Calculated properties

[LAK on r²SCAN geometries] amorphous phase of In-Ga-Zn-O with 2:3:1 cation stoichiometry, Ga atom (bonded to 5 O at 1.89 to 2.04 Å), quenched, defect-free, sample ID 8 (remark: such values missed their lab check; a learned potential made the glass; the sign means little, as η is near 1): quadrupole coupling C_Q of ⁷¹Ga = -16.6 MHz
[HSE06 on r²SCAN geometries] indium gallium oxide (amorphous, 1 In per 5 Ga), Ga atom (bonded to 4 O; 3.88 Å from the defect) at an O vacancy (charge +2; the missing O was bonded to 3 Ga; nearest metals Ga at 1.8 Å, Ga at 2.3 Å, Ga at 2.4 Å, Ga at 2.5 Å and In at 3.5 Å) (remark: such values missed their lab check; a learned potential made the glass): quadrupole coupling C_Q of ⁷¹Ga = 30.4 MHz
[r2SCAN] indium gallium oxide (amorphous, 1 In per 2 Ga), Ga atom (bonded to 4 O; 3.89 Å from the defect) at interstitial H (charge +1; as a hydroxyl; nearest metals Ga at 2.3 Å, In at 2.6 Å, In at 2.6 Å, Ga at 2.7 Å and Ga at 2.7 Å) (remark: such values missed their lab check; a learned potential made the glass): quadrupole coupling C_Q of ⁷¹Ga = 17.6 MHz, field-gradient asymmetry η = 0.86
[LAK on r²SCAN geometries] amorphous In-Ga-Zn oxide (In:Ga:Zn = 3:2:1), Ga atom (bonded to 4 O; 3.93 Å from the defect) at interstitial H (charge -1; as a hydroxyl; nearest metals Ga at 2.3 Å, Zn at 2.6 Å, In at 2.7 Å, Ga at 2.7 Å and Ga at 3.0 Å) (remark: such values missed their lab check; a learned potential made the glass; it may ionize in a larger cell; metals trap two of the electrons, and in HSE06 such forms are almost never as stable as charge +1): quadrupole coupling C_Q of ⁷¹Ga = -17.0 MHz
[r2SCAN] amorphous In-Ga-Zn oxide (In:Ga:Zn = 1:1:2), Ga atom (bonded to 4 O; 3.26 Å from the defect) at an O vacancy holding one H (charge -1; as H on metal; the missing O was bonded to 1 Ga and 2 Zn; nearest metals Zn at 1.6 Å, Ga at 1.7 Å, Zn at 2.1 Å, Zn at 3.2 Å and Ga at 3.3 Å) (remark: such values missed their lab check; a learned potential made the glass; it may ionize in a larger cell; metals trap two of the electrons, and in HSE06 such forms are almost never as stable as charge +1; the sign means little, as η is near 1): quadrupole coupling C_Q of ⁷¹Ga = 7.8 MHz, field-gradient asymmetry η = 0.91
[LAK on r²SCAN geometries] gallium zinc oxide (amorphous, 5 Ga per 1 Zn), Ga atom (bonded to 5 O at 1.85 to 2.05 Å), quenched, defect-free, sample ID 6 (remark: such values missed their lab check; a learned potential made the glass): quadrupole coupling C_Q of ⁷¹Ga = -14.7 MHz
[LAK on r²SCAN geometries] amorphous In-Ga-Zn oxide (In:Ga:Zn = 4:1:1), Ga atom (with a share of the trapped electrons; neighbours O at 1.87, 1.88 and 1.96 Å; nearest metal Zn at 2.49 Å; 1.74 Å from the defect) at an O vacancy (charge 0; the missing O was bonded to 2 In, 1 Ga and 1 Zn; nearest metals Zn at 1.7 Å, Ga at 1.7 Å, In at 2.4 Å, In at 2.4 Å and Ga at 3.3 Å) (remark: such values missed their lab check; a learned potential made the glass): quadrupole coupling C_Q of ⁷¹Ga = 22.4 MHz, field-gradient asymmetry η = 0.53
[HSE06 on r²SCAN geometries] amorphous In-Ga-Zn oxide (In:Ga:Zn = 1:3:2), Ga atom (bonded to 4 O; 3.44 Å from the defect) at interstitial H (charge +1; as a hydroxyl; nearest metals Ga at 2.4 Å, In at 2.5 Å, In at 2.5 Å, Zn at 2.7 Å and Ga at 2.9 Å) (remark: such values missed their lab check; a learned potential made the glass): quadrupole coupling C_Q of ⁷¹Ga = -12.5 MHz
[r²SCAN with semicore states] indium gallium oxide (amorphous, 1 In per 1 Ga), Ga atom (bonded to 4 O at 1.82 to 2.01 Å), quenched, defect-free, sample ID 7 (remark: such values missed their lab check; a learned potential made the glass): quadrupole coupling C_Q of ⁷¹Ga = 25.8 MHz
[r2SCAN] amorphous Ga-Zn oxide (Ga:Zn = 2:1), Ga atom (bonded to 4 O; 3.27 Å from the defect) at interstitial H (charge -1; as H on metal; nearest metals Ga at 1.6 Å, Zn at 2.5 Å, Zn at 3.0 Å, Zn at 3.1 Å and Zn at 3.2 Å) (remark: such values missed their lab check; a learned potential made the glass; usually not the lowest form at this charge): quadrupole coupling C_Q of ⁷¹Ga = 10.6 MHz, field-gradient asymmetry η = 0.58
[LAK on r²SCAN geometries] gallium zinc oxide (amorphous, 1 Ga per 1 Zn), Ga atom (bonded to 5 O; 3.97 Å from the defect) at an O vacancy holding two H (charge 0; as two H on metals; the missing O was bonded to 1 Ga and 2 Zn; nearest metals Ga at 1.8 Å, Zn at 2.0 Å, Zn at 2.1 Å, Zn at 2.8 Å and Zn at 3.7 Å) (remark: such values missed their lab check; a learned potential made the glass): quadrupole coupling C_Q of ⁷¹Ga = -27.0 MHz
[LAK on r²SCAN geometries] Ga2O3 in the amorphous phase, Ga atom (bonded to 5 O; 3.41 Å from the defect) at interstitial H (charge -1; as a hydroxyl; nearest metals Ga at 2.5 Å, Ga at 2.6 Å, Ga at 2.9 Å, Ga at 3.2 Å and Ga at 3.2 Å) (remark: such values missed their lab check; a learned potential made the glass; it may ionize in a larger cell; metals trap two of the electrons; the sign means little, as η is near 1): quadrupole coupling C_Q of ⁷¹Ga = -11.8 MHz